Computed values

SevenNet-l3i5 (machine-learned potential) predicts that GaYCO (P63mc, No. 186) has a shear modulus (Hill average) of 71.83 GPa, a Young's modulus (Hill average) of 186.7 GPa, an elastic constant C11 of 252.9 GPa, an elastic constant C12 of 110.1 GPa, an elastic constant C13 of 105.7 GPa and an elastic constant C33 of 246.9 GPa.

Stillinger-Weber (force field) predicts that HgS (R3m) has a shear modulus (Hill average) of 24.23 GPa, a Young's modulus (Hill average) of 65.03 GPa, an elastic constant C11 of 102.9 GPa, an elastic constant C12 of 53.88 GPa, an elastic constant C13 of 49.01 GPa and an elastic constant C33 of 107.7 GPa.